crystal & space group & functional & remark & result \\
\hline
WMoNb$_{2}$ & Imm2 & PET-MAD-S 1.6 (machine-learned potential) & - & max. Γ phonon freq. (computed cell) 210.3 cm^-1; mixing enthalpy with respect to Fd$\bar{3}$m NbW and Fd$\bar{3}$m NbMo 3.839 meV atom⁻¹ \\
BiLi$_{2}$K & Pmmn & PBEsol+D3 & - & max. Γ phonon freq. (computed cell) 387.5 cm^-1 \\
Au$_{5}$PtY$_{4}$Ca$_{2}$ & I4/mmm & PET-MAD-S 1.6 (machine-learned potential) & - & max. Γ phonon freq. (computed cell) 195.4 cm^-1; mixing enthalpy with respect to P4/mmm CaY$_{2}$Au$_{3}$ and P4/mmm CaY$_{2}$Pt$_{3}$ -14.63 meV atom⁻¹ \\
AuAg & Pmma & EAM (force field) & - & max. Γ phonon freq. (computed cell) 173.7 cm^-1; mixing energy relative to Au and Ag in the P63/mmc structure 1.195 meV atom⁻¹ \\
AlSiS & C2/m & LDA & - & max. Γ phonon freq. (computed cell) 527.4 cm^-1 \\
ZrHfGe$_{2}$ & Pm & PET-OMAD-S (machine-learned potential) & - & max. Γ phonon freq. (computed cell) 254.1 cm^-1; mixing enthalpy with respect to Cmcm ZrGe and Cmcm HfGe -0.612 meV atom⁻¹ \\
Sn6S3TeSe2 & Cm & r²SCAN & - & max. Γ phonon freq. (computed cell) 192.2 cm^-1 \\
CdInSbS & Cm & GGA-PBEsol & - & max. Γ phonon freq. (computed cell) 272.0 cm^-1 \\
Al$_{2}$In$_{4}$NAs$_{5}$ & Pm & GGA-PBEsol & - & max. Γ phonon freq. (computed cell) 480.2 cm^-1 \\
ScAcAg$_{2}$Se$_{4}$ & P2/m & GGA-PBEsol & - & max. Γ phonon freq. (computed cell) 220.2 cm^-1 \\
K$_{6}$OTe$_{2}$ & Fm$\bar{3}$m & r²SCAN & - & max. Γ phonon freq. (computed cell) 337.3 cm^-1 \\
Bi$_{2}$KRbSr$_{2}$ & P4mm & vdW-DF2 & - & max. Γ phonon freq. (computed cell) 140.6 cm^-1; mixing enthalpy with respect to P4/nmm RbSrBi and P4/nmm KSrBi 1.361 meV atom⁻¹ \\
LiNa$_{7}$O$_{4}$ & P$\bar{4}$3m & LDA & - & max. Γ phonon freq. (computed cell) 398.0 cm^-1 \\
In$_{2}$Br$_{5}$Cl & P1 & r2SCAN+D4 & - & max. Γ phonon freq. (computed cell) 248.7 cm^-1; mixing enthalpy with respect to C2/m InCl$_{3}$ and C2/m InBr$_{3}$ 1.510 meV atom⁻¹ \\
Al$_{4}$SrBaS$_{4}$Se$_{4}$ & C222 & HSE & - & max. Γ phonon freq. (computed cell) 486.6 cm^-1; mixing enthalpy with respect to Cccm BaAl$_{2}$S$_{2}$Se$_{2}$ and Cccm SrAl$_{2}$S$_{2}$Se$_{2}$ 2.344 meV atom⁻¹ \\
Ga$_{3}$TlSr$_{2}$P$_{4}$ & Cm & r²SCAN & - & max. Γ phonon freq. (computed cell) 326.0 cm^-1; mixing enthalpy with respect to R$\bar{3}$m SrGa$_{2}$P$_{2}$ and R$\bar{3}$m SrTl$_{2}$P$_{2}$ 14.54 meV atom⁻¹ \\
SbAsO$_{4}$ & I4$_{1}$/a & MACE-MPA-0+D3(BJ) (machine-learned potential) & - & max. Γ phonon freq. (computed cell) 735.8 cm^-1 \\
BiK$_{2}$Cs & Immm & PET-MAD-S 1.6 (machine-learned potential) & doubtful: the cells may differ in a second way, such as a distortion that only some of them made, so their differences needn't come from the stated change & max. Γ phonon freq. (computed cell) 127.1 cm^-1 \\
SnNi$_{4}$SiO$_{8}$ & F$\bar{4}$3m & r²SCAN & - & max. Γ phonon freq. (computed cell) 769.0 cm^-1; maximum local spin moment 1.670 μ_B; mixing enthalpy with respect to Fd$\bar{3}$m Ni$_{2}$SiO$_{4}$ and Fd$\bar{3}$m Ni$_{2}$SnO$_{4}$ 21.73 meV atom⁻¹ \\
InAlCdS$_{4}$ & I$\bar{4}$ & HSE & - & max. Γ phonon freq. (computed cell) 444.2 cm^-1; mixing enthalpy with respect to I4/m CdIn$_{2}$S$_{4}$ and I4/m CdAl$_{2}$S$_{4}$ 3.824 meV atom⁻¹ \\
CoLuSi & P4/nmm & PET-OMat-S (machine-learned potential) & - & max. Γ phonon freq. (computed cell) 364.2 cm^-1 \\
stannite CCdTS & - & r²SCAN & - & max. Γ phonon freq. (computed cell) 345.7 cm^-1 \\
FeNi2MgN & P4/mmm & MACE-MPA-0 (machine-learned potential) & - & max. Γ phonon freq. (computed cell) 586.2 cm^-1 \\
KRbSSe & P3m1 & GGA-PBEsol & - & max. Γ phonon freq. (computed cell) 358.6 cm^-1 \\